First-principles data

Q: What does GGA-PBE give for monoclinic As₄S₃Te₃ [C2/m] (with the lattice vectors of Sb₄S₃Te₃) (remark: doubtful)?
A: The near-Fermi-level density of states (DOS, window half-width ≈ 0.2 eV) is 0.111 states/eV per atom.

Task: estimate the PBE+D3(BJ) result for In2AuBi [F-43m] (on the lattice of Li2AuBi).
Answer: near-Fermi-level density of states (DOS, window half-width ≈ 0.2 eV) 0.396 states/eV per atom

Q: What does GGA-PBE give for monoclinic Hf₃NbC₂N₂ [Cm] (uniaxially strained by -3% along [001])?
A: The near-Fermi-level density of states (DOS, window half-width ≈ 0.2 eV) is 0.292 states/eV per atom, the strain energy is 14.43 meV atom⁻¹ and the uniaxial stress (+ tensile, − compressive) is -13.10 GPa.

Q: What does GGA-PBEsol give for B11 TiAg [P4/nmm]?
A: The near-Fermi-level density of states (DOS, window half-width ≈ 0.2 eV) is 0.495 states/eV per atom.

Task: estimate the GGA-PBE result for rhombohedral TiNbC₂ [R3̄m] (+5.4% [11̄00]/[112̄0] shear strain).
Answer: near-Fermi-level density of states (DOS, window half-width ≈ 0.2 eV) 0.325 states/eV per atom, avg. Fermi velocity vF 5.959 10⁵ m/s, strain energy 19.98 meV atom⁻¹ and shear stress σs 10.96 GPa

Q: What does PW91 give for orthorhombic CoPtB [Ima2] (with the lattice vectors of CoNiB)?
A: The near-Fermi-level density of states (DOS, window half-width ≈ 0.2 eV) is 0.657 states/eV per atom.

Task: estimate the r2SCAN+SOC result for tetragonal Pb₂CuCdO₄ [P4/mmm] (at 1.5 gigapascals).
Answer: near-Fermi-level density of states (DOS, window half-width ≈ 0.2 eV) 0.102 states/eV per atom

Task: estimate the r2SCAN meta-GGA result for tetragonal Mg₃Ag₂P₂S [P4/mmm].
Answer: near-Fermi-level density of states (DOS, window half-width ≈ 0.2 eV) 0.341 states/eV per atom